Calculated properties

formula, case, theory, result
the first intermediate in the aqueous cleavage of the Ga-O bond of Ga(OH)2(H2O)-OGa(OH)2(H2O) (a cluster model of Ga2O3) by HO2⁻ (keeping its O-O bond), "3 further explicit waters, etchant at 1 mol/L, a path on which the metal first binds the new group; at this point: with the bond whole and a new group other than water on the metal", B3LYP-D4/C-PCM, internuclear distance of the scissile Ga–O bond to the leaving group 1.812 angstrom
gaseous Ga(OtBu), -, PBE0-D3(BJ), Ga-O bond length (central atom to ligand) 1.788 angstrom; intrinsic atomic orbital partial charge on the central gallium 0.41 e; net Bader charge on the Ga center 0.68 e
"second transition state in the aqueous cleavage of the Ga-O bond of Ga(OH)2(H2O)-OIn(OH)2(H2O) (a cluster model of an oxide of In, Ga, Zn or Sn, such as IGZO or ITO) by F⁻", "3 further explicit waters, etchant at 1 mol/L, a path on which the metal first binds the new group; at this point: Ga-O breaks", B3LYP-D4/C-PCM, internuclear distance of the scissile Ga–O bond to the leaving group 2.745 angstrom; magnitude of the imaginary frequency ν‡ 63 1/cm
reaction intermediate for cleavage of the Ga–O bond in Ga(OH)F(H₂O)-OGa(OH)₂(H₂O) (Ga₂O₃ cluster model) by H₃PO₄ in aqueous solution, "3 further explicit waters, etchant at 1 mol/L, a path on which the metal first binds the new group; at this point: with the bond whole and a new group other than water on the metal", B3LYP-D4/C-PCM, internuclear distance of the scissile Ga–O bond to the leaving group 1.969 angstrom